Relaxed structures from a DFT study of these cases:
- Ti on Si's site with added H near the interface of HfO2/SiO2 on Si0.75Ge0.25(001) strained to Si
- Ti on Si's site near the interface of HfO2/SiO2 on Si0.75Ge0.25(001) strained to Si

They can include metastable forms and reference structures, such as a clean host or a free molecule. Learned potentials proposed many of the starting structures, and made any amorphous part.

A periodic cell (Ge22H5Hf33O130Si99Ti, charge +3), relaxed in r2SCAN:
290
Lattice="10.8885 0 0 0 10.8885 0 1.0626 -0.3853 38.1647" pbc="T T T"
O 2.866 2.796 0.143
Si 4.071 3.895 0.176
Si 2.029 7.075 0.238
O 8.344 8.159 0.192
Si 9.503 9.298 0.154
Si 4.111 9.419 0.231
Si 1.612 1.779 0.294
Si 7.535 1.827 0.427
Si 9.185 3.601 0.43
Si 7.237 6.996 0.364
Ge 2.866 0.08 1.537
Si 0.286 8.17 1.478
Si 8.547 0.088 1.619
Si 5.719 2.811 1.582
Si 3.097 5.538 1.628
Ge 5.62 8.213 1.629
Ge 8.347 5.398 1.729
Ge 0.083 2.788 1.772
Si 4.338 1.412 2.893
Si 9.849 6.819 2.914
Si 1.55 9.548 2.949
Ge 7.055 9.649 2.935
Ge 1.59 4.24 2.962
Si 6.946 4.113 3.116
Si 4.36 6.836 3.092
Si 9.789 1.32 3.167
Ge 8.444 8.188 4.34
Si 5.648 0.081 4.367
Si 8.37 2.741 4.428
Ge 2.974 2.765 4.352
Si 0.223 5.53 4.43
Si 2.938 8.232 4.366
Si 0.295 -0.018 4.461
Si 5.681 5.497 4.499
Si 1.593 6.876 5.739
Si 4.313 9.593 5.743
Si 1.631 1.394 5.783
Si 7.012 1.391 5.751
Si 4.293 4.137 5.773
Si 9.758 4.123 5.762
Si 7.076 6.853 5.793
Si 9.781 9.543 5.76
Ge 8.401 0.026 7.148
Si 0.25 2.761 7.134
Si 5.691 8.234 7.124
Si 2.993 0.066 7.176
Ge 5.642 2.744 7.154
Ge 2.937 5.513 7.17
Si 8.438 5.501 7.164
Ge 0.207 8.168 7.183
Si 9.807 1.394 8.508
Si 1.551 4.138 8.529
Ge 7.028 4.151 8.526
Si 4.349 6.892 8.509
Si 7.055 9.527 8.534
Ge 1.596 9.588 8.546
Si 4.327 1.397 8.595
Si 9.746 6.816 8.599
Si 5.745 0.016 9.921
Si 11.078 0.02 9.946
Ge 8.427 2.738 9.919
Si 2.956 2.835 9.899
Si 5.668 5.545 9.902
Si 11.117 5.468 9.964
Ge 2.988 8.208 9.98
Si 8.39 8.197 9.963
Si 1.597 1.419 11.174
Si 7.187 1.26 11.319
Si 9.736 4.123 11.303
Si 4.269 4.289 11.276
Si 1.572 6.837 11.344
Si 7.004 6.851 11.306
Si 4.421 9.583 11.318
Si 9.729 9.546 11.378
Ti 5.018 2.076 12.142
Ge 3.009 0.132 12.612
Ge 11.064 2.65 12.594
Si 2.945 5.548 12.744
Ge 8.345 5.472 12.714
Si 11.122 8.194 12.725
Ge 5.69 8.184 12.802
Si 8.352 -0.083 12.864
H 6.166 3.166 13.395
Ge 1.573 4.054 13.923
Si 1.68 9.605 13.943
Si 9.769 1.29 14.088
Si 9.767 6.835 14.109
Si 7.026 4.126 14.231
Si 4.221 6.895 14.21
Si 4.33 1.268 14.368
Ge 7.027 9.485 14.418
Si 2.595 2.496 15.343
Si 10.932 5.195 15.29
Si 0.524 0.167 15.369
Si 8.722 2.92 15.384
Si 3.241 8.703 15.445
Si 5.8 5.739 15.504
Si 5.061 10.298 15.586
Si 8.264 7.789 15.676
O 1.467 1.418 15.819
O 9.815 4.08 15.791
O 7.08 6.686 15.857
H 0.813 5.805 16.389
O 3.02 3.349 16.631
O 8.175 2.145 16.692
O 11.162 10.173 16.711
O 5.068 5.427 16.905
O 2.407 8.556 16.857
H 5.345 10.682 16.995
O 8.883 8.046 17.151
Si 1.238 9.316 17.742
O 6.464 3.56 17.963
O 10.006 5.878 18.145
Si 7.827 2.704 18.198
Si 2.568 3.38 18.202
O 1.043 3.968 18.269
Si 5.306 4.641 18.314
Si 9.75 7.455 18.422
O 11.178 8.218 18.429
O 2.671 1.879 18.747
O 9.205 3.448 18.65
O 3.823 4.206 18.834
O 1.96 10.256 18.819
Si 10.473 4.476 18.857
O 7.362 1.512 19.144
O 5.972 5.555 19.453
Si 2.057 0.737 19.712
O 8.948 7.693 19.814
O 11.441 1.249 20.044
O 6.641 10.051 20.133
Si 7.501 0.525 20.421
O 10.696 4.752 20.406
O 9.108 0.264 20.534
O 2.925 0.535 21.039
Si 6.388 5.179 20.988
Si 10.359 1.016 21.207
O 7.824 4.503 21.226
Si 9.172 7.977 21.413
Hf 5.979 8.796 21.497
O 5.273 4.146 21.585
O 6.388 6.656 21.67
O 10.365 8.933 21.698
O 7.074 1.179 21.819
O 3.235 5.733 21.813
O 10.01 2.405 22.039
Hf 9.689 4.443 22.031
O 4.129 8.206 22.01
O 7.846 8.578 22.235
O 2.851 3.111 22.312
Si 3.876 4.344 22.348
O 9.3 6.569 22.258
O 1.533 7.675 22.294
O 10.991 0.254 22.488
Si 2.997 7.164 22.517
O 5.352 10.277 22.741
Hf 3.148 1.011 22.964
O 11.281 4.799 23.304
Hf 0.675 9.209 23.27
O 2.56 9.932 23.442
Hf 7.565 6.638 23.517
Hf 6.566 0.83 23.712
O 4.897 1.95 23.751
O 1.571 1.79 23.875
O 3.824 4.581 24.003
O 6.457 4.999 23.969
Hf 10.417 1.514 24.118
O 8.847 4.847 24.109
O 8.394 1.972 24.16
O 3.331 7.192 24.193
O 5.858 7.61 24.19
Hf 1.832 3.806 24.328
Hf 4.411 9.18 24.293
O 11.45 7.807 24.807
Hf 10.42 6.015 24.896
O 10.622 10.579 24.888
O 8.726 7.444 24.954
Hf 5.02 5.907 25.134
O 6.2 10.128 25.053
O 3.696 0.321 25.201
Hf 7.485 3.591 25.169
O 10.986 3.055 25.408
O 1.368 5.459 25.625
O 6.57 1.652 25.712
Hf 4.529 2.189 25.882
O 2.7 2.99 26.051
O 5.571 3.997 26.081
Hf 2.138 7.299 26.16
O 3.698 8.755 26.187
O 6.688 6.251 26.468
O 3.745 6.008 26.661
O 8.586 9.752 26.68
O 9.777 5.971 26.768
Hf 6.802 -0.27 26.918
Hf 8.282 7.571 26.944
Hf 10.503 10.403 26.938
O 1.436 0.76 27.006
O 1.26 9.1 27.018
O 7.98 3.736 27.061
Hf 3 10.459 27.052
O 9.908 1.437 27.18
Hf 0.92 2.699 27.302
O 4.67 0.87 27.507
O 6.487 8.782 27.71
Hf 6.492 4.899 28.04
O 1.918 6.877 28.222
O 9.957 7.923 28.178
O 7.25 1.107 28.351
O 10.373 3.889 28.361
Hf 8.858 2.474 28.522
O 2.225 3.768 28.474
O 4.887 3.64 28.601
Hf 3.359 5.454 28.635
O 8.006 6.149 28.704
Hf 9.939 5.834 28.896
O 5.205 6.363 29.001
O 2.752 9.692 29.008
O 10.603 10.314 29.028
Hf 0.82 8.494 29.118
Hf 5.581 1.858 29.343
O 0.911 1.845 29.51
Hf 5.76 8.299 29.536
O 7.279 3.447 29.555
O 5.386 10.442 29.798
O 3.72 1.478 30.064
Hf 2.347 2.943 30.345
O 11.048 6.924 30.277
O 9.255 1.858 30.43
O 2.891 5.098 30.534
O 7.378 8.186 30.522
Hf 10.884 0.471 30.729
Hf 3.584 10.329 30.655
O 9.52 4.64 30.897
O 4.389 8.437 31.044
O 0.924 9.345 31.033
O 5.848 2.467 31.391
Hf 7.915 3.216 31.529
O 1.938 0.838 31.766
O 1.049 3.671 31.806
Si 10.569 4.485 32.102
Si 7.7 8.396 32.087
O 3.496 3.364 32.224
O 7.071 4.905 32.232
Hf 11.15 7.844 32.256
O 9.874 0.071 32.435
O 2.38 7.195 32.418
O 9.159 7.841 32.384
O 7.441 9.944 32.465
Hf 2.501 5.167 32.585
Si 4.824 2.58 32.652
O 7.805 1.704 32.818
O 11.22 5.794 32.778
O 6.489 7.577 32.907
O 3.218 9.822 32.861
Si 8.399 0.231 33.061
Si 2.748 0.457 33.139
O 4.254 1.116 33.086
O 4.715 5.923 33.099
Hf 4.052 7.936 33.083
O 9.761 3.567 33.219
Si 6.364 5.924 33.224
O 5.439 3.311 33.988
O 11.222 8.693 34.075
O 1.93 0.766 34.473
O 2.415 5.164 34.573
O 8.261 0.04 34.699
O 7.181 5.829 34.653
Si 9.978 3.422 34.856
O 3.419 7.594 34.978
O 11.503 2.879 35.236
O 9.638 4.894 35.434
O 9.27 7.458 35.423
O 3.49 2.539 35.524
O 8.804 2.493 35.451
Si 5.115 2.79 35.494
Si 10.776 8.116 35.487
Si 1.956 1.962 35.557
Si 8.493 6.047 35.575
Si 2.439 6.43 35.559
Si 7.806 1.227 35.677
O 6.196 1.569 35.689
O 11.834 6.974 35.932
O 10.815 9.216 36.746
O 5.448 3.799 36.761
O 2.87 5.852 37.05
O 1.857 1.285 37.051
O 7.885 5.983 37.107
O 8.118 0.749 37.204
H 5.827 9.609 37.197
H 10.803 3.705 37.325
O 4.062 7.927 37.973

A periodic cell (Ge22H5Hf33O130Si99Ti, net moment 1 μB), relaxed in r2SCAN:
290
Lattice="10.8885 0 0 0 10.8885 0 1.0626 -0.3853 38.1647" pbc="T T T"
O 2.856 2.791 0.071
O 8.327 8.157 0.119
Si 4.062 3.889 0.208
Si 9.491 9.294 0.188
Si 1.611 1.771 0.322
Si 2.017 7.083 0.284
Si 4.091 9.412 0.267
Si 7.222 7.001 0.395
Si 7.524 1.826 0.474
Si 9.166 3.595 0.473
Ge 2.85 0.081 1.53
Si 0.264 8.166 1.484
Si 8.536 0.076 1.624
Si 5.698 2.805 1.584
Si 3.09 5.533 1.628
Ge 5.608 8.206 1.622
Ge 8.326 5.412 1.722
Ge 0.087 2.779 1.758
Si 4.325 1.406 2.914
Si 9.833 6.816 2.944
Ge 1.579 4.237 2.985
Si 1.539 9.547 2.956
Ge 7.042 9.639 2.957
Si 6.93 4.116 3.116
Si 4.353 6.833 3.1
Si 9.786 1.316 3.164
Ge 2.968 2.765 4.334
Ge 8.43 8.185 4.331
Si 5.64 0.075 4.354
Si 8.358 2.738 4.405
Si 0.225 5.538 4.419
Si 2.929 8.227 4.357
Si 0.281 -0.021 4.457
Si 5.671 5.499 4.5
Si 7.005 1.389 5.746
Si 9.743 4.124 5.745
Si 1.587 6.881 5.748
Si 4.306 9.588 5.741
Si 1.629 1.393 5.771
Si 4.279 4.136 5.777
Si 7.065 6.859 5.803
Si 9.769 9.537 5.765
Ge 8.392 0.024 7.131
Ge 5.633 2.74 7.129
Si 0.243 2.767 7.091
Si 5.682 8.242 7.125
Si 2.986 0.064 7.156
Ge 2.93 5.517 7.16
Si 8.431 5.5 7.152
Ge 0.203 8.17 7.173
Si 9.833 1.382 8.472
Si 1.526 4.137 8.509
Ge 7.02 4.143 8.518
Si 4.349 6.887 8.512
Ge 1.6 9.583 8.547
Si 7.033 9.557 8.55
Si 4.302 1.407 8.572
Si 9.735 6.821 8.596
Si 5.696 0.05 9.919
Si 11.089 0.025 9.932
Ge 8.476 2.737 9.851
Si 2.919 2.827 9.851
Si 5.661 5.535 9.893
Si 11.108 5.476 9.954
Ge 2.998 8.21 9.976
Si 8.37 8.197 9.95
Si 1.609 1.417 11.172
Si 4.224 4.255 11.214
Si 7.235 1.266 11.269
Si 9.722 4.132 11.298
Si 1.569 6.842 11.34
Si 7.004 6.831 11.305
Si 4.406 9.6 11.328
Si 9.731 9.541 11.354
H 7.198 2.526 12.333
Ge 3.064 0.188 12.602
Ti 5.471 2.571 12.621
Ge 11.06 2.653 12.557
Ge 8.305 5.439 12.732
Si 2.957 5.541 12.711
Si 11.121 8.209 12.714
Si 8.369 -0.075 12.842
Ge 5.681 8.175 12.766
Ge 1.58 4.046 13.899
Si 1.689 9.644 13.912
Si 9.758 1.322 14.082
Si 9.75 6.836 14.086
Si 6.9 4.011 14.183
Si 4.24 6.87 14.2
Si 4.337 1.289 14.422
Ge 7.017 9.489 14.381
Si 10.932 5.2 15.245
Si 0.517 0.186 15.34
Si 2.581 2.483 15.329
Si 8.694 2.989 15.335
Si 3.232 8.69 15.393
Si 5.857 5.72 15.474
Si 8.256 7.811 15.643
Si 5.047 10.273 15.563
O 9.829 4.095 15.814
O 1.428 1.445 15.858
O 7.054 6.747 15.918
H 0.806 5.813 16.354
O 3 3.357 16.628
O 8.173 2.209 16.679
O 11.156 10.195 16.708
O 2.411 8.562 16.844
O 5.106 5.403 16.893
H 5.342 10.583 16.992
O 8.891 8.077 17.14
Si 1.244 9.33 17.696
O 6.445 3.531 18.084
Si 7.842 2.713 18.179
Si 2.566 3.4 18.181
O 10.006 5.908 18.174
O 1.042 3.982 18.3
Si 5.298 4.651 18.3
Si 9.757 7.494 18.39
O 11.185 8.253 18.442
O 9.198 3.471 18.692
O 2.674 1.911 18.777
O 3.811 4.233 18.838
Si 10.47 4.498 18.843
O 1.963 10.264 18.809
O 7.446 1.478 19.12
O 5.945 5.579 19.463
Si 2.05 0.742 19.683
O 8.962 7.725 19.815
O 11.43 1.244 20.043
O 6.646 10.058 20.146
Si 7.513 0.533 20.415
O 10.691 4.764 20.412
O 9.105 0.237 20.618
O 2.902 0.543 21.038
Si 6.37 5.181 20.977
Si 10.373 1.014 21.218
O 7.809 4.518 21.258
Si 9.171 7.98 21.407
Hf 5.98 8.788 21.476
O 5.264 4.147 21.598
O 6.366 6.652 21.686
O 7.049 1.207 21.802
O 3.229 5.743 21.828
O 10.345 8.941 21.758
Hf 9.688 4.448 22.011
O 4.13 8.216 22.049
O 10.02 2.403 22.058
O 7.833 8.566 22.235
O 2.833 3.125 22.323
O 9.299 6.572 22.262
O 1.531 7.684 22.314
Si 3.868 4.35 22.352
O 11.033 0.268 22.5
Si 2.993 7.17 22.535
O 5.37 10.266 22.737
Hf 3.129 1.016 22.945
O 11.273 4.801 23.316
Hf 0.676 9.221 23.29
Hf 7.56 6.628 23.509
O 2.567 9.94 23.455
Hf 6.561 0.838 23.691
O 4.883 1.943 23.741
O 1.576 1.799 23.898
O 3.821 4.582 24.011
O 6.45 4.993 23.983
Hf 10.42 1.525 24.12
O 8.841 4.854 24.124
O 8.393 1.972 24.162
O 3.326 7.191 24.21
O 5.858 7.602 24.213
Hf 1.827 3.814 24.337
Hf 4.421 9.181 24.289
O 11.446 7.816 24.826
Hf 10.413 6.023 24.898
O 10.617 10.588 24.896
O 8.715 7.445 24.957
O 6.205 10.136 25.049
Hf 5.018 5.906 25.146
O 3.7 0.322 25.218
Hf 7.484 3.592 25.175
O 10.983 3.056 25.421
O 1.362 5.466 25.633
O 6.564 1.659 25.702
Hf 4.523 2.185 25.876
O 2.7 2.997 26.062
O 5.569 3.996 26.095
Hf 2.139 7.304 26.172
O 3.699 8.759 26.192
O 6.685 6.256 26.483
O 3.742 6.009 26.671
O 8.586 9.759 26.685
O 9.774 5.983 26.773
Hf 6.801 -0.257 26.914
Hf 8.281 7.575 26.948
O 1.439 0.762 27.009
O 1.265 9.107 27.029
Hf 10.505 10.406 26.951
O 7.98 3.744 27.066
Hf 3.004 10.461 27.063
O 9.909 1.439 27.193
Hf 0.924 2.702 27.318
O 4.675 0.879 27.51
O 6.477 8.803 27.713
Hf 6.495 4.904 28.053
O 1.929 6.891 28.233
O 9.958 7.935 28.18
O 7.251 1.121 28.347
O 10.375 3.9 28.36
Hf 8.862 2.482 28.534
O 2.226 3.78 28.479
O 4.889 3.66 28.62
Hf 3.365 5.46 28.654
O 8.008 6.16 28.71
Hf 9.941 5.842 28.91
O 5.21 6.378 29.007
O 2.756 9.708 29.024
O 10.605 10.322 29.035
Hf 0.82 8.5 29.135
Hf 5.584 1.869 29.359
O 0.912 1.855 29.506
Hf 5.753 8.317 29.546
O 7.286 3.458 29.56
O 5.396 10.471 29.815
O 3.716 1.494 30.054
O 11.054 6.926 30.272
O 9.264 1.869 30.43
Hf 2.345 2.957 30.358
O 2.891 5.101 30.541
O 7.372 8.198 30.521
Hf 10.887 0.479 30.742
Hf 3.592 10.35 30.675
O 9.526 4.655 30.89
O 4.389 8.457 31.043
O 0.909 9.35 31.043
O 5.84 2.491 31.391
Hf 7.916 3.232 31.549
O 1.935 0.845 31.759
O 1.042 3.675 31.809
Si 10.564 4.492 32.108
Si 7.699 8.396 32.091
O 3.49 3.368 32.228
O 7.062 4.92 32.222
Hf 11.153 7.856 32.294
O 9.869 0.084 32.434
O 2.381 7.199 32.415
O 9.16 7.834 32.359
O 7.449 9.943 32.465
Hf 2.5 5.172 32.615
Si 4.822 2.588 32.666
O 7.792 1.696 32.786
O 11.221 5.801 32.778
O 6.487 7.581 32.904
O 3.201 9.826 32.855
O 4.253 1.105 33.04
Si 8.395 0.236 33.076
Si 2.739 0.464 33.145
O 4.713 5.931 33.095
Hf 4.043 7.94 33.111
O 9.741 3.576 33.207
Si 6.363 5.928 33.239
O 5.437 3.311 33.994
O 11.194 8.715 34.081
O 1.918 0.773 34.465
O 2.426 5.182 34.578
O 8.249 0.054 34.7
O 7.179 5.832 34.65
Si 9.968 3.428 34.867
O 3.405 7.599 34.969
O 11.497 2.879 35.201
O 8.777 2.5 35.409
O 9.63 4.908 35.409
O 9.254 7.466 35.387
O 3.48 2.543 35.472
Si 5.107 2.796 35.522
Si 10.753 8.135 35.512
Si 1.949 1.961 35.578
Si 8.483 6.057 35.605
Si 2.429 6.437 35.595
Si 7.796 1.232 35.707
O 6.184 1.562 35.667
O 11.811 6.969 35.88
O 5.445 3.802 36.764
O 10.816 9.218 36.754
O 1.859 1.278 37.045
O 2.848 5.87 37.064
O 7.874 5.987 37.109
O 8.127 0.769 37.21
H 5.808 9.599 37.226
H 10.733 3.652 37.325
O 4.04 7.927 37.955

A periodic cell (Ge22H5Hf33O130Si99Ti, charge -1, net moment 2 μB), relaxed in r2SCAN:
290
Lattice="10.8885 0 0 0 10.8885 0 1.0626 -0.3853 38.1647" pbc="T T T"
O 2.832 2.777 0.051
O 8.305 8.142 0.101
Si 4.039 3.873 0.219
Si 9.469 9.279 0.199
Si 1.589 1.758 0.326
Si 1.993 7.066 0.296
Si 4.064 9.396 0.271
Si 7.199 6.991 0.4
Si 7.499 1.808 0.485
Si 9.138 3.577 0.48
Ge 2.822 0.064 1.532
Si 0.237 8.146 1.492
Si 8.509 0.057 1.634
Si 5.668 2.781 1.589
Si 3.063 5.514 1.638
Ge 5.583 8.194 1.625
Ge 8.299 5.398 1.725
Ge 0.063 2.764 1.761
Si 4.29 1.388 2.925
Ge 1.553 4.218 3
Si 9.802 6.798 2.956
Si 1.513 9.529 2.96
Ge 7.014 9.622 2.971
Si 6.903 4.094 3.115
Si 4.33 6.818 3.105
Si 9.763 1.3 3.171
Ge 8.398 8.165 4.346
Si 5.604 0.058 4.364
Ge 2.933 2.743 4.354
Si 8.328 2.718 4.411
Si 0.192 5.518 4.431
Si 2.901 8.211 4.363
Si 0.258 -0.041 4.464
Si 5.643 5.473 4.497
Si 1.591 1.371 5.796
Si 6.965 1.379 5.753
Si 4.252 4.12 5.783
Si 9.709 4.104 5.758
Si 7.033 6.823 5.807
Si 1.555 6.866 5.754
Si 9.74 9.526 5.773
Si 4.272 9.571 5.754
Ge 8.352 0.011 7.133
Ge 5.619 2.748 7.147
Si 11.069 2.725 7.115
Si 5.633 8.19 7.119
Si 2.964 0.055 7.18
Ge 2.895 5.496 7.163
Si 8.4 5.478 7.171
Ge 11.064 8.159 7.18
Si 9.739 1.38 8.518
Si 1.483 4.108 8.498
Si 4.309 6.852 8.534
Si 7.012 9.484 8.512
Si 4.316 1.385 8.576
Ge 7 4.138 8.557
Si 9.719 6.801 8.606
Ge 1.565 9.579 8.556
Si 5.76 -0.024 9.888
Si 11.031 0.011 9.919
Ge 8.342 2.672 9.944
Si 2.899 2.87 9.855
Si 5.587 5.481 9.922
Si 11.086 5.444 9.96
Ge 2.961 8.198 9.976
Si 8.348 8.175 9.957
Si 1.535 1.422 11.143
Si 4.335 4.111 11.338
Si 9.682 4.097 11.284
Si 1.562 6.8 11.343
Si 6.949 6.819 11.289
Si 4.394 9.578 11.319
Si 6.975 1.378 11.419
Si 9.676 9.552 11.368
Ti 4.513 1.594 11.475
Ge 2.844 0.044 12.624
Ge 11.059 2.683 12.573
Ge 8.29 5.442 12.689
Si 2.998 5.51 12.673
Si 11.042 8.138 12.682
Si 8.309 -0.001 12.791
Ge 5.685 8.191 12.78
H 6.148 3.179 13.679
Ge 1.608 4.062 13.9
Si 1.571 9.508 13.935
Si 4.368 1.368 14.039
Si 9.761 1.319 14.072
Si 9.7 6.801 14.086
Si 4.225 6.878 14.185
Si 7.061 4.167 14.318
Ge 7.022 9.556 14.368
Si 2.677 2.438 15.216
Si 10.963 5.211 15.24
Si 0.527 0.174 15.328
Si 8.785 2.985 15.383
Si 3.252 8.72 15.368
Si 4.988 10.415 15.377
Si 5.847 5.807 15.498
Si 8.242 7.863 15.634
O 1.547 1.372 15.773
O 9.931 4.07 15.889
O 7.003 6.862 15.979
H 0.828 5.885 16.324
O 3.084 3.262 16.576
O 8.247 2.176 16.712
O 11.185 10.24 16.746
H 5.215 -0.081 16.803
O 5.095 5.441 16.909
O 2.462 8.613 16.85
O 8.932 8.087 17.127
Si 1.277 9.345 17.697
O 6.499 3.565 18.041
Si 2.609 3.353 18.108
Si 7.877 2.722 18.18
O 10.045 5.904 18.175
O 1.088 3.961 18.25
Si 5.315 4.645 18.278
Si 9.795 7.495 18.363
O 11.224 8.246 18.431
O 9.233 3.47 18.716
O 2.692 1.883 18.759
O 3.84 4.184 18.805
Si 10.524 4.484 18.808
O 1.972 10.239 18.863
O 7.439 1.523 19.154
O 5.943 5.559 19.469
Si 2.07 0.739 19.685
O 8.998 7.722 19.8
O 0.568 1.262 20.056
O 6.665 10.073 20.152
Si 7.529 0.55 20.42
O 10.751 4.739 20.388
O 9.122 0.251 20.611
O 2.924 0.56 21.048
Si 6.38 5.173 20.974
Si 10.391 1.024 21.216
O 7.827 4.529 21.266
Si 9.194 7.978 21.387
Hf 5.997 8.788 21.463
O 5.282 4.138 21.613
O 6.37 6.647 21.683
O 7.074 1.206 21.82
O 3.25 5.746 21.83
O 10.356 8.947 21.76
Hf 9.726 4.458 21.974
O 10.032 2.408 22.067
O 4.146 8.222 22.062
O 7.848 8.553 22.216
O 2.841 3.132 22.337
O 9.327 6.572 22.253
O 1.545 7.686 22.315
Si 3.883 4.352 22.356
O 11.043 0.272 22.501
Si 3.009 7.173 22.535
O 5.397 10.26 22.738
Hf 3.139 1.021 22.948
O 11.287 4.804 23.312
Hf 0.688 9.225 23.287
Hf 7.577 6.616 23.489
O 2.58 9.943 23.458
Hf 6.573 0.836 23.698
O 4.897 1.944 23.746
O 1.584 1.801 23.903
O 3.834 4.586 24.016
O 6.463 4.991 23.986
Hf 10.429 1.53 24.115
O 8.854 4.852 24.12
O 8.403 1.968 24.173
O 3.338 7.191 24.212
O 5.875 7.597 24.212
Hf 1.839 3.816 24.336
Hf 4.437 9.175 24.282
O 11.455 7.818 24.823
Hf 10.422 6.022 24.891
O 8.719 7.44 24.949
O 10.625 10.59 24.895
Hf 5.034 5.909 25.147
O 6.214 10.131 25.056
O 3.712 0.325 25.222
Hf 7.501 3.594 25.172
O 10.992 3.061 25.421
O 1.371 5.469 25.631
O 6.574 1.657 25.71
Hf 4.536 2.186 25.879
O 2.711 2.998 26.063
O 5.583 3.998 26.097
Hf 2.149 7.304 26.169
O 3.709 8.759 26.189
O 6.691 6.259 26.489
O 3.752 6.01 26.67
O 8.594 9.756 26.685
O 9.782 5.984 26.768
Hf 6.81 -0.256 26.918
Hf 8.29 7.572 26.941
Hf 10.514 10.406 26.947
O 1.447 0.761 27.007
O 1.273 9.107 27.028
O 7.991 3.745 27.067
Hf 3.014 10.46 27.061
O 9.916 1.438 27.194
Hf 0.932 2.701 27.315
O 4.685 0.877 27.514
O 6.482 8.804 27.715
Hf 6.502 4.901 28.052
O 1.939 6.892 28.231
O 9.966 7.933 28.178
O 7.26 1.12 28.353
O 10.383 3.901 28.359
Hf 8.87 2.483 28.536
O 2.231 3.779 28.477
O 4.895 3.657 28.617
Hf 3.371 5.458 28.652
O 8.016 6.158 28.708
Hf 9.948 5.841 28.908
O 5.216 6.375 29.008
O 2.763 9.709 29.025
O 10.611 10.321 29.032
Hf 0.825 8.498 29.136
Hf 5.589 1.867 29.362
O 0.916 1.854 29.502
Hf 5.753 8.315 29.545
O 7.291 3.456 29.56
O 5.403 10.474 29.821
O 3.718 1.495 30.05
O 11.061 6.922 30.269
O 9.272 1.87 30.43
Hf 2.347 2.957 30.357
O 2.895 5.098 30.538
O 7.371 8.19 30.519
Hf 10.89 0.477 30.741
Hf 3.598 10.351 30.678
O 9.527 4.656 30.886
O 4.39 8.457 31.042
O 0.907 9.347 31.043
O 5.838 2.495 31.391
Hf 7.918 3.232 31.551
O 1.936 0.842 31.753
O 1.04 3.673 31.805
Si 10.562 4.491 32.107
Si 7.699 8.389 32.089
O 3.487 3.364 32.226
O 7.058 4.919 32.215
Hf 11.153 7.855 32.3
O 9.867 0.08 32.429
O 2.379 7.198 32.412
O 9.159 7.826 32.351
O 7.45 9.937 32.458
Hf 2.499 5.169 32.617
Si 4.82 2.587 32.668
O 7.79 1.688 32.773
O 11.221 5.799 32.775
O 6.485 7.578 32.903
O 3.198 9.823 32.852
O 4.251 1.099 33.028
Si 8.393 0.231 33.073
Si 2.736 0.462 33.144
O 4.709 5.929 33.088
Hf 4.039 7.936 33.117
O 9.733 3.575 33.2
Si 6.359 5.924 33.237
O 5.43 3.308 33.995
O 11.18 8.716 34.082
O 1.908 0.768 34.456
O 2.426 5.179 34.574
O 7.171 5.824 34.646
O 8.242 0.049 34.693
Si 9.959 3.422 34.868
O 3.398 7.591 34.966
O 11.49 2.874 35.187
O 8.765 2.492 35.394
O 9.62 4.903 35.401
O 9.242 7.459 35.376
O 3.47 2.533 35.457
Si 5.098 2.789 35.528
Si 10.739 8.13 35.516
Si 1.938 1.953 35.578
Si 8.472 6.051 35.609
Si 2.421 6.43 35.6
Si 7.786 1.224 35.709
O 6.174 1.552 35.655
O 11.8 6.96 35.86
O 5.431 3.791 36.767
O 10.804 9.205 36.758
O 1.842 1.267 37.037
O 2.828 5.859 37.064
O 7.857 5.978 37.105
O 8.119 0.759 37.204
H 5.774 9.578 37.222
H 10.693 3.616 37.319
O 4.016 7.908 37.954
